{"formula": "LaY2Tl3S3TeSe2", "sg": "No. 8", "xc": "rev-vdW-DF2", "reciprocal of the direction-averaged inverse hole effective mass [m_e]": 0.353, "ΔH_mix relative to La3Tl3S3TeSe2 (Cm) and Y3Tl3S3TeSe2 (Cm) [meV/atom]": 7.063}
{"formula": "PtPd2", "sg": "No. 63", "case": "-4.5% uniaxial strain along [001]", "xc": "r2SCAN+SOC", "density of states within about 0.2 eV of the Fermi energy [states/eV per atom]": 1.579, "E(ε) − E(0) [meV/atom]": 6.935, "longitudinal stress in uniaxial tension (+) or compression (−) [GPa]": -3.001}
{"formula": "Ru2SiGe3", "sg": "No. 156", "xc": "PBEsol+DMFT", "largest long-lived d-shell local moment in the paramagnetic state [Bohr magnetons]": 0.116, "instantaneous d-shell moment (maximum over sites) [Bohr magnetons]": 1.484, "ratio of the quasiparticle effective mass to the band mass": 1.111}
{"formula": "GeSi3", "sg": "No. 148", "case": "-0.5% biaxial strain in the (0001) plane", "xc": "vdW-DF-C09", "computed band gap [eV]": 0.00}
{"formula": "Ti3Se", "sg": "Cmcm", "case": "on the lattice of Ti3S", "xc": "hybrid DFT (HSE06)", "remark": "without LO-TO splitting", "maximum zone-center phonon frequency (no LO-TO splitting) [cm^-1]": 363}
{"formula": "Li2ThBr6", "sg": "P-31m", "xc": "SCAN", "remark": "doubtful", "me* [m_e]": 8.93}
{"formula": "SiPtO4", "sg": "I41md", "xc": "DFT (PBEsol)", "remark": "doubtful", "direction-averaged optical dielectric constant": 6.545, "long-wavelength index of refraction (isotropic average)": 2.558}
{"formula": "AlB4N5", "sg": "No. 44", "case": "at 6 GPa", "xc": "GFN1-xTB (tight binding)", "volume [Å^3/atom]": 6.8}